DFT results

We ran DFT-LDA on neutral antisite tantalum on the hafnium sublattice in HfTa₂C₂ (space group Immm) (35-atom supercell) and found that its N(E) within ~0.4 eV of E_F is 0.325 states/eV per atom.
When Ni substituting for Pt (next to 12 Pt) in Pt7Sn (space group Fm-3m) (1 in 28) is calculated with DFT (PBEsol), the N(E) within ~0.4 eV of E_F is 1.011 states/eV per atom, the spin polarization ratio near the Fermi energy is -5.80 % and the largest on-site spin moment is 0.764 Bohr magnetons.
When Cl substituting for S in Sc5Sb3S (space group P-31m) (1 in 6) is calculated with r2SCAN+SOC, the N(E) within ~0.4 eV of E_F is 0.678 states/eV per atom.
We ran optB86b-vdW on rutile IrO₂ and found that its N(E) within ~0.4 eV of E_F is 0.474 states/eV per atom.
When copper-site lithium in Ca₄Cu (space group Cc) (1-in-6 replacement) is calculated with optB88-vdW, the N(E) within ~0.4 eV of E_F is 0.967 states/eV per atom.
When barium-site lanthanum (14-fold site) in Ba₃Ag₂ (space group R3̄) (1-in-18 replacement) is calculated with HSE06 hybrid DFT, the N(E) within ~0.4 eV of E_F is 0.845 states/eV per atom.
When a neutral nickel vacancy in TiCo₂Ni (space group P4/mmm) (32-atom supercell) is calculated with DFT (PBEsol), the N(E) within ~0.4 eV of E_F is 1.006 states/eV per atom, the spin polarization ratio near the Fermi energy is -46.41 %, the net spin magnetization integrated over the cell is 12.82 Bohr magnetons and the largest on-site spin moment is 0.902 Bohr magnetons.
When ruthenium-site selenium in modified-fluorite RuO₂ (1-in-8 replacement) is calculated with r2SCAN meta-GGA, the N(E) within ~0.4 eV of E_F is 0.522 states/eV per atom.
When Cu₄Ge₂S₂Te₃Se (space group P1) is calculated with DFT (PBEsol), the N(E) within ~0.4 eV of E_F is 0.306 states/eV per atom and the enthalpy of mixing ΔH_mix from the Imm2 end members Cu₂GeSSe₂ and Cu₂GeSTe₂ is 6.509 meV/atom.
When Ag₂La₄HgSn (space group Pmmm) is calculated with optB88-vdW, the N(E) within ~0.4 eV of E_F is 1.008 states/eV per atom.
We ran optB88-vdW on Y substituting for La in La2Rh4AgSb3 (space group P-4m2) (1 in 8) and found that its N(E) within ~0.4 eV of E_F is 0.619 states/eV per atom.
We ran HISS on aluminum-site arsenic (next to 9 Al and 5 Ru) in Ru₂Al₃ (space group I4/mmm) (1-in-27 replacement) and found that its N(E) within ~0.4 eV of E_F is 0.177 states/eV per atom.